Simulation summary

Calculations on the bimolecular gas-phase insertion step SiF$_2$ + SiCl(CH$_3$)$_3$ → CH$_3$SiCl(CH$_3$)SiF$_2$CH$_3$ with ωB97X-D3(BJ) yield a length of the first reactant's silicon–carbon bond undergoing reaction of 1.86 Å, a first-reactant Mayer bond order for the Si–C bond that undergoes reaction of 1.15 and a q(Si) (Hirshfeld, reactant 1) of 0.39 e. With ωB97X-D3(BJ), we obtain for the transition state of the gas-phase reaction Ru(C2H5)Cp(CO)2 + Si(NH2)(OSiH3)3 → Ru(NH2)Cp(CO)2 + Si(OSiH3)3(CH2CH3) (singlet path; second reactant: a molecular model of an amino group on oxide; surface modeled: silicon oxynitride) a Si-C distance (forming bond) of 1.95 Å and a BO_Mayer(Si–C) of the forming bond of 0.99. With B3LYP-D4/C-PCM, we obtain for the second transition state in the aqueous oxidation of the Si-C bond of Si(OH)2F-CH2SiH3 (a cluster model of SiC or SiCO) by peracetic acid (3 further explicit waters, etchant at 1 mol/L, multistep oxidation; at this point: C-O forms, Si-C breaks, O-O breaks and H transfer) a silicon–carbon separation along the bond to the leaving group of 2.008 Å and an imaginary frequency magnitude of 536 1/cm. Calculations on the TS for the homogeneous vapor-phase exchange of ligands that converts SiH$_2$ClCH$_3$ and BH$_3$ into SiH$_3$Cl and BH$_2$CH$_3$ (singlet path) with ωB97X-D3(BJ) yield a breaking Si–C bond length of 2.26 Å, a Mayer bond order for the Si-C bond being cleaved of 0.40, a breaking B–H bond length of 1.26 Å, a Mayer bond order for the B-H bond being cleaved of 0.48, a Si-H distance (forming bond) of 1.66 Å and a BO_Mayer(Si–H) of the forming bond of 0.45. Calculations on the second transition state in the aqueous cleavage of the Si-C bond of Si(OH)3-CH2F (a cluster model of a low-k film, as made or after a plasma) by OH⁻ (3 further explicit waters, etchant at 1 mol/L, associative path; at this point: Si-C breaks and H transfer) with B3LYP-D4/C-PCM yield a silicon–carbon separation along the bond to the leaving group of 2.791 Å and an imaginary frequency magnitude of 280 1/cm. With ωB97X-D3(BJ), we obtain for the reactant complex of the gas-phase protolysis Si(CH3)3(N(CH3)2) + CH3C(O)OH → Si(CH3)2(N(CH3)2)(OC(CH3)(O)) + CH4 (singlet) a silicon–carbon distance for the bond that the reaction cleaves of 1.87 Å, a Si-C MBO (bond broken on reaction) of 1.17, a hydrogen–oxygen distance for the bond that the reaction cleaves of 1.02 Å, a H-O MBO (bond broken on reaction) of 0.87, a Si–O distance (bond formed in the reaction) of 3.68 Å and a bond order (Mayer) of the Si–O bond formed on going from reactants to products of 0.00. With B3LYP-D4/C-PCM, we obtain for the second transition state in the aqueous cleavage of the Si-C bond of SiF3-CH2Si(OH)3 (a cluster model of SiC or SiCO) by F⁻ (3 further explicit waters, etchant at 1 mol/L, associative path; at this point: Si-F forms and 3 H transfers) a silicon–carbon separation along the bond to the leaving group of 1.923 Å, an imaginary frequency magnitude of 186 1/cm, a Si-F distance (forming bond) of 2.182 Å and an angle between the forming bond and the leaving-group bond of 87 °. Calculations on the first transition state of OH⁻-driven Si-C bond cleavage in water for Si(CH$_3$)(OH)$_2$-CH$_3$, a cluster representing low-k organosilicate glass (OSG) (3 further explicit waters, etchant at 1 mol/L, associative path; at this point: Si-O forms) with B3LYP-D4/C-PCM yield a silicon–carbon separation along the bond to the leaving group of 1.876 Å, an imaginary frequency magnitude of 140 1/cm, a Si-O distance (forming bond) of 2.396 Å and an angle between the forming bond and the leaving-group bond of 82 °. With ωB97X-D3(BJ), we obtain for the transition state of the gas-phase ligand exchange Mo(CH2CHCH2)Cp(CO)2 + SiH2Cl2 → MoHCp(CO)2 + SiHCl2CH2CHCH2 (singlet path) a Si-C distance (forming bond) of 2.19 Å and a BO_Mayer(Si–C) of the forming bond of 0.61. With ωB97X-D3(BJ), we obtain for the reactant complex of the gas-phase reaction RuCp2 + Si(OH)(OSiH3)3 → RuCp(OH) + Si(OSiH3)3(cyclo[CHCHCHCHCH]) (singlet; second reactant: a molecular model of a lone silanol; surface modeled: silica) a Si–C distance (bond formed in the reaction) of 3.73 Å and a bond order (Mayer) of the Si–C bond formed on going from reactants to products of 0.00. With B3LYP-D4/C-PCM, we obtain for the intermediate in the aqueous cleavage of the Si-C bond of Si(OH)3-CH3 (a cluster model of a low-k organosilicate) by acid hydrolysis with H3O⁺ (no further explicit waters, etchant at 1 mol/L, direct path with no adduct; at this point: with the bond whole) a silicon–carbon separation along the bond to the leaving group of 2.486 Å. With ωB97X-D3(BJ), we obtain for the product complex of the gas-phase reaction CoCp2 + SiCl(OSiH3)3 → CoCpCl + Si(OSiH3)3(cyclo[CHCHCHCHCH]) (doublet; second reactant: a molecular model of a chloride; surface modeled: silica) a Si–C distance (bond formed in the reaction) of 1.88 Å and a bond order (Mayer) of the Si–C bond formed on going from reactants to products of 0.96. Calculations on the gas-phase reaction CoCp2 + Si(OH)3(Si(OH)3) → Co(Si(OH)3)Cp + Si(OH)3(cyclo[CHCHCHCHCH]) (second reactant: a molecular model of an oxygen vacancy, which is an Si-Si bond; surface modeled: silica) with ωB97X-D3(BJ) yield a new Si–C bond length in the second product of 1.88 Å, a Mayer's bond order for the new silicon-carbon bond in the second-listed product of 0.95 and a q$_{Hirshfeld}$(Si) in product 2 of 0.52 e. With ωB97X-D3(BJ), we obtain for the reactant complex of the gas-phase ligand exchange B(CH3)3 + Si(CH3)3(N(CH3)2) → B(CH3)2(N(CH3)2) + Si(CH3)4 (singlet) a Si–C distance (bond formed in the reaction) of 3.25 Å and a bond order (Mayer) of the Si–C bond formed on going from reactants to products of 0.03. With B3LYP-D4/C-PCM, we obtain for the first transition state in the aqueous oxidation of the Si-C bond of SiF3-CH2SiH3 (a cluster model of SiC or SiCO) by H2SO5 (3 further explicit waters, etchant at 1 mol/L, its parts already together, multistep oxidation; at this point: Si-O forms and H transfer) a silicon–carbon separation along the bond to the leaving group of 1.846 Å, an imaginary frequency magnitude of 238 1/cm, a Si-O distance (forming bond) of 1.955 Å and an angle between the forming bond and the leaving-group bond of 92 °. With ωB97X-D3(BJ), we obtain for the first-order saddle point on the gas-phase protolysis pathway from SiCl$_2$(CH$_3$)$_2$ + HCl to SiCl$_3$CH$_3$ + CH$_4$ (singlet path) a breaking Si–C bond length of 2.13 Å, a Mayer bond order for the Si-C bond being cleaved of 0.64, a breaking H–Cl bond length of 1.74 Å, a Mayer bond order for the H-Cl bond being cleaved of 0.31, a Si-Cl distance (forming bond) of 2.54 Å and a BO_Mayer(Si–Cl) of the forming bond of 0.54. With B3LYP-D4/C-PCM, we obtain for the first transition state in the aqueous oxidation of the Si-C bond of Si(OSiH3)2(OH)-CH3 (a cluster model of a low-k organosilicate) by H2O2 (3 further explicit waters, etchant at 1 mol/L, multistep oxidation; at this point: Si-O forms and 2 H transfers) a silicon–carbon separation along the bond to the leaving group of 1.873 Å, an imaginary frequency magnitude of 598 1/cm, a Si-O distance (forming bond) of 1.911 Å and an angle between the forming bond and the leaving-group bond of 86 °. Calculations on the intermediate in the aqueous oxidation of the Si-C bond of Si(OSiH3)2(OH)-CH3 (a cluster model of a low-k organosilicate) by HO2⁻ (3 further explicit waters, etchant at 1 mol/L, multistep oxidation; at this point: adduct) with B3LYP-D4/C-PCM yield a silicon–carbon separation along the bond to the leaving group of 1.881 Å. Calculations on the ligand-exchange reaction SiH$_2$(CH$_3$)(N(CH$_3$)$_2$) + Al(CH$_3$)$_3$ → SiH(CH$_3$)$_2$(N(CH$_3$)$_2$) + AlH(CH$_3$)$_2$ in the gas phase with ωB97X-D3(BJ) yield a length of the newly formed Si–C bond in the first product of 1.88 Å, a Mayer bond order (MBO) of the newly formed Si–C bond in the first product of 1.12, a Hirshfeld charge q(Si) in the first product of 0.39 e, a new Al–H bond length in the second product of 1.59 Å, a Mayer's bond order for the new aluminum-hydrogen bond in the second-listed product of 0.94 and a q$_{Hirshfeld}$(Al) in product 2 of 0.55 e. With B3LYP-D4/C-PCM, we obtain for the first transition state in the aqueous cleavage of the Si-C bond of Si(OH)3-CH2SiH3 (a cluster model of SiC or SiCO) by HF (6 further explicit waters, etchant at 1 mol/L, dissociative path; at this point: H transfer) a silicon–carbon separation along the bond to the leaving group of 1.949 Å and an imaginary frequency magnitude of 784 1/cm. Calculations on the transition state of the gas-phase reaction Hf(CH3O)(MeCp)2(CH3) + cyclo[NHSiH2NHSiH2] → Hf(NHSiH2NHSiH2(cyclo[C(CH3)CHCHCHCH]))(CH3O)(MeCp)(CH3) (singlet path; second reactant: a molecular model of a silazane ring of two Si; surface modeled: silicon nitride) with ωB97X-D3(BJ) (remark: another of the model's groups binds in the highest saddle, which may lie too low) yield a Si-C distance (forming bond) of 2.21 Å and a BO_Mayer(Si–C) of the forming bond of 0.53. With B3LYP-D4/C-PCM, we obtain for the intermediate in the aqueous cleavage of the Si-C bond of Si(OH)2-CH2 in the ring Si(OH)2CH2(SiH2CH2) (a cluster model of SiC or SiCO) by F⁻ (3 further explicit waters, etchant at 1 mol/L, associative path; at this point: adduct) a silicon–carbon separation along the bond to the leaving group of 1.973 Å, an internuclear separation R(Si–F) of the new bond of 1.843 Å and a ∠(new ligand–central atom–leaving group) of 180 °. Calculations on the TS for the homogeneous vapor-phase exchange of ligands that converts PtH(CH$_3$)(CO)$_2$ and SiH$_4$ into PtH$_2$(CO)$_2$ and SiH$_3$CH$_3$ (singlet path, step 1 of 2) with ωB97X-D3(BJ) yield a Si–C distance (bond formed in the reaction) of 3.14 Å and a bond order (Mayer) of the Si–C bond formed on going from reactants to products of 0.02. Calculations on the ligand-exchange pathway from SiCl(CH$_2$CH$_3$)(CH$_3$)$_2$ + Zn(C$_2$H$_5$)$_2$ to SiCl(CH$_2$CH$_3$)$_2$(CH$_3$) + Zn(C$_2$H$_5$)(CH$_3$) in the gas phase with ωB97X-D3(BJ) yield a length of the first reactant's silicon–carbon bond undergoing reaction of 1.86 Å, a first-reactant Mayer bond order for the Si–C bond that undergoes reaction of 1.15, a q(Si) (Hirshfeld, reactant 1) of 0.39 e, an internuclear distance of the reacting Zn–C bond in the second reactant of 1.96 Å, a Zn-C Mayer BO (reacting bond, reactant 2) of 0.97 and a Hirshfeld charge on Zn in the second reactant of 0.48 e.